Calculated properties

Calculations on Na2ScInI6 (space group R3) with PET-OMat-S (machine-learned potential) yield a single-crystal elastic constant C44 of 6.23 GPa, a Hill-averaged Poisson ratio of 0.327, a longitudinal wave velocity of the polycrystalline aggregate of 2.226 km/s, a transverse wave speed c_T in a polycrystalline solid of 1.130 km/s and a θ_D^el of 109.4 K.